BEEF-vdW gives Al₂RhTi (P-6m2) a lowest zone-center optical phonon frequency (negative if imaginary) of 128.1 1/cm.

r2SCAN predicts that ZnMg₂O₃ (C2/c) has a lattice parameter along the a axis of 5.179 angstrom, a b of 8.957 angstrom, a c-axis lattice parameter of 5.183 angstrom, a crystal density of 4.751 g/cc, a mean nearest-neighbour distance of 2.098 angstrom and an interaxial angle β in the conventional cell of 109.6 °.

r2SCAN gives ZnCd₂HgTe₄ (I-4) a lowest zone-center optical phonon frequency (negative if imaginary) of 30.70 1/cm, a mean phonon thermal conductivity κph at a temperature of 300 K of 1.748 W/m-K, a lattice thermal conductivity perpendicular to the c axis at 300 K of 1.863 W/m-K, a c-axis lattice thermal conductivity at 300 K of 1.518 W/m-K and an isotropic average of the lattice thermal conductivity tensor at 300 K in the absence of isotopic disorder of 1.756 W/m-K.

MACE-MPA-0 (machine-learned potential) gives RuNiLaSi₂ (I-4m2) a volume per atom of 17.1 Å^3/atom.

PET-OMat-S (machine-learned potential) predicts that lithium monoboride (P6₃/mmc) has a volume per atom of 10.8 Å^3/atom.

PET-MAD-S 1.6 (machine-learned potential) gives In5Sb3Te3 (Pmm2) (remark: without LO-TO splitting) a highest optical phonon frequency at Γ of 187 1/cm.

r2SCAN-L predicts that MoRuCu (I4mm) has a volume per atom of 13.9 Å^3/atom.

LDA predicts that Ca2IrH5 (I4mm) (on the lattice of Sr2IrH5) has a calculated bandgap energy of 0.71 eV.